First-principles data

Within r2SCAN, zinc-blende ZnS (F-43m) (sheared by +4.5% between the [110] and [001] axes) is found to have a lowest q = 0 optical phonon frequency ν_opt (minus sign if imaginary) of 267.8 cm-1, a mean electronic dielectric constant ε∞ of 5.446 and a zero-frequency electronic refractive index (directional average) of 2.334. Experimentally, unstrained ZnS (zinc blende, F-43m) has an electronic permittivity of 5.1. Experimentally, unstrained ZnS (zincblende, F-43m) has a refractive index of 2.3. V2CrFe intermetallic (Fm-3m) was studied in SevenNet-0 (machine-learned potential), where its lowest q = 0 optical phonon frequency ν_opt (minus sign if imaginary) equals 80.55 cm-1. Within r²SCAN+D4, RbO2Cl (Cmcm) is found to have a lowest q = 0 optical phonon frequency ν_opt (minus sign if imaginary) of 27.48 cm-1, a mean electronic dielectric constant ε∞ of 2.485 and a zero-frequency electronic refractive index (directional average) of 1.576. Cd2Zn3S2Se3 (R3m) was studied in r2SCAN, where its lowest q = 0 optical phonon frequency ν_opt (minus sign if imaginary) equals 29.39 cm-1. cadmium mercury telluride (CdHg2Te3) (P3m1) was studied in r2SCAN, where its lowest q = 0 optical phonon frequency ν_opt (minus sign if imaginary) equals 19.04 cm-1, its mean phonon thermal conductivity κph at a temperature of 300 K equals 1.264 W m⁻¹ K⁻¹, its phonon thermal conductivity perpendicular to the c-axis at 300 K equals 1.276 W m⁻¹ K⁻¹, its lattice thermal conductivity parallel to c (300 K) equals 1.239 W m⁻¹ K⁻¹ and its isotropic average of the lattice thermal conductivity tensor at 300 K in the absence of isotopic disorder equals 1.268 W m⁻¹ K⁻¹. Nb2Mo4RuPt intermetallic (Pmmm) was studied in PBEsol, where its lowest q = 0 optical phonon frequency ν_opt (minus sign if imaginary) equals 76.11 cm-1. Within r2SCAN, titanium ruthenium silicide (Ti2RuSi2) (Immm) (-0.8% equibiaxial strain in (001)) is found to have a lowest q = 0 optical phonon frequency ν_opt (minus sign if imaginary) of 151.5 cm-1. Within PBEsol, PtAu2 intermetallic (C2/m) (under uniaxial strain of +1.2% in the [100] direction) is found to have a lowest q = 0 optical phonon frequency ν_opt (minus sign if imaginary) of 78.37 cm-1.